PBE+U gives Co1 Ir1 Na1 O4 in P4₁22 a mean atomic volume of 11.8 Å3/atom.
PET-OMat-S (machine-learned potential) predicts that ScCoH2 in Pmmm has a mean atomic volume of 9.4 Å3/atom.
PBEsol gives Mo1 N4 Nb3 in Pmm2 a mean atomic volume of 10.4 Å3/atom.
PBE predicts that O6 Pb1 Sn1 Sr2 in I4/m (at 6 GPa) has a mean atomic volume of 13.8 Å3/atom.